DFT results

Crystal & Space group & System & Theory & Remark & 200 K lattice thermal conductivity [W m-1 K-1] & 400 K lattice thermal conductivity [W m-1 K-1] & 600 K lattice thermal conductivity [W m-1 K-1] \\
\hline
BN & F-43m & Y on B's site, neutral, 1e20 defects/cm³ & PBEsol (partly with r2SCAN force constants) + T-matrix and Boltzmann transport & the same calculation in r2SCAN missed its lab check; from a small supercell, whose images affect the defect strongly & 335 & 265 & 235 \\
zinc-blende GaP & F-43m & Si on P's site, charge -1, no free-carrier scattering, 1e20 defects/cm³ & HSE06 (partly with r2SCAN force constants) + T-matrix and Boltzmann transport & the same calculation in r2SCAN missed its lab check on dopants that give free carriers; the defect's scattering is probably a little low & 153 & 70.0 & 43.6 \\